Calculated properties

Compound	Space group	System	Theory	Lowest two-atom swap energy from a machine-learned potential (MLIP-relaxed cells, no DFT relaxation) [eV]	MLIP energy of the most stable alternative ordering relative to the crystal (smallest cells, or any cell if clearly below the crystal, relaxed with the MLIP but not DFT) [meV atom⁻¹]
PrPd4Ag5	P4/mmm	pair: Ag Pd	a learned potential	0.04	4
Na₂MgP	P4/nmm, no. 129	pair: Mg Na	a learned potential	0.92	91